r²SCAN gives Ru_Ge in rutile germanium dioxide in P42/mnm (most stable configuration of each charge state) (remark: the supercell may bias an open shell's anisotropy; not checked against measurements) a lowest of the three principal elastic dipole components, charge +1, Fermi level pinned to the VBM (positive = lattice dilation) of 4.6 eV, an intermediate principal value of the force dipole tensor (elastic dipole, positive for dilation of the crystal) in the +1 charge state, EF at the valence band top of 8.4 eV and a most positive principal value of the elastic dipole tensor for charge state +1, Fermi level pinned at the VBM (positive for an expansive defect) of 9.7 eV.

ωB97M-V//ωB97X-D3(BJ) predicts that the gas-phase dissociative electron attachment e⁻ + Si(allyl)Cl3 → Si(allyl)Cl2⁻ (rearranged) + Cl (remark: not checked against measurements) has a thermochemical threshold at 0 K of 2.39 eV.